DFT results

Q: What does r2SCAN give for Mg₄BC in P3m1, No. 156 (remark: doubtful: the cell and its end members may not have kept one structure)?
A: The excess enthalpy over a mechanical mixture of P-3m1 Mg₂B and P-3m1 Mg₂C is -177.1 meV atom⁻¹.